Simulation summary

Formula; Symmetry; Case; Method; Remark; Result
CsPbBSe3; P63/mmc; -; DFT-HSE06; -; "calculated smallest direct gap 0.97 eV; calculated Eg (with SOC) 0.87 eV"
MgV2Se3; P6_3/mmc; -; r²SCAN+DMFT at 600 K, paramagnetic; -; "largest instantaneous local magnetic moment along one axis from DMFT 3.04 Bohr magnetons; largest PM-state long-lived site magnetic moment along one axis calculated with DMFT 2.92 Bohr magnetons; calculated energy gap of the paramagnetic state from dynamical mean-field theory 1.5 eV"
CoGaB; P21/m; -; DFT-r2SCAN; -; "D_calc 7.02 g cm⁻³; decomposition energy (negative if stable) 81 meV atom⁻¹; cohesive energy per atom 4.72 eV/atom; density of states at the Fermi energy 0.24 per eV per atom"
Mg3N2; R-3c; no spin; DFT-r2SCAN; -; mean atomic volume 12 Å^3/atom
GaCrMoTe4; R3m; -; r²SCAN+rVV10; -; mean atomic volume 26 Å^3/atom
K2Nb3VO11; P1; -; DFT-r2SCAN; -; "shear modulus G 75 GPa; E-modulus 190 GPa"
Ga(HF2)F2; P21/c; -; r²SCAN+rVV10; -; formation energy from the elements -2.5 eV/atom
FePd6AlB(001); P4; -; DFT-r2SCAN; -; surface energy σ 1.7 J/m²
Fe7Sb10O18Br8; P-1; -; r²SCAN+U+rVV10; the magnetic order is undecided; "maximum atomic magnetic moment μ_max 3.43 Bohr magnetons; net magnetization 0.17 T; energy gain of the FM state over the most stable alternative spin configuration -3 meV per magnetic atom"
Li2Ni2(SO4)3; Pbcn; -; r²SCAN+U; -; "D_calc 3.11 g cm⁻³; decomposition energy (negative if stable) 19 meV atom⁻¹"
TlPd2TiO5; Cmmm; -; DFT-r2SCAN; -; formation energy from the elements -1.5 eV/atom
As7Te7Cl6F; R3; -; DFT-HSE06; -; calculated E_gap 1.8 eV
SrIrIn; P4/nmm; -; DFT-r2SCAN; -; "D_calc 8.25 g cm⁻³; decomposition energy (negative if stable) 80 meV atom⁻¹; cohesive energy per atom 4.19 eV/atom; density of states at the Fermi energy 0.15 per eV per atom"
MgTi4Mn2(10-11); R-3m; -; DFT-r2SCAN; -; surface energy σ 1.8 J/m²
YSe2; P21/c; no spin; r²SCAN+rVV10; -; "D_calc 5.96 g cm⁻³; cohesive energy per atom 5.09 eV/atom"
Ba4Hf3Ta8O23; P-3m1; -; DFT-r2SCAN; -; "shear modulus G 120 GPa; E-modulus 300 GPa"